Calculated properties

- Ca₂InIr₂ (space group #71): DFT (r2SCAN) magnetic moment 0.00 μB per atom
- C₇Ta₈Zr₃ (space group #164): DFT (PBEsol) magnetic moment 0.00 μB per atom
- Co₂Pt₉ (space group #139): DFT (r2SCAN) magnetic moment 0.65 μB per atom
- HfO₄Zr (space group #14): r2SCAN+rVV10 magnetic moment 0.00 μB per atom
- FeP₆Si (space group #12): DFT (r2SCAN) magnetic moment 0.00 μB per atom
- AsCrNa (space group #129): r2SCAN+rVV10 magnetic moment 0.00 μB per atom
- Hf₂KN₄Ta (space group #186): DFT (r2SCAN) magnetic moment 0.00 μB per atom
- AgO₆ReSr₂ (space group #14): DFT (r2SCAN) magnetic moment 0.00 μB per atom
- As₉Cs₅Cu₁₅O₄₀Rb₁₀Sb (space group #8): DFT (r2SCAN) magnetic moment 0.00 μB per atom
- Mo₄O₁₆PbSn₃ (space group #6): DFT (r2SCAN) magnetic moment 0.00 μB per atom
- Cd₂ClP (space group #122): HSE06+D3 magnetic moment 0.00 μB per atom
- K4NaInS4 (space group I222): r2SCAN+rVV10 magnetic moment 0.00 μB per atom
- B₃Ba₂C₁₅ (space group #194): DFT (r2SCAN) magnetic moment 0.00 μB per atom
- CrNb₁₀Te₁₆Zr (space group #6): DFT (r2SCAN) (remark: the magnetic order is undecided) magnetic moment 0.00 μB per atom
- Ta3W12MoN24 (space group P-31m): DFT (r2SCAN) magnetic moment 0.00 μB per atom
- GaKOS (space group #63): r2SCAN+rVV10 magnetic moment 0.00 μB per atom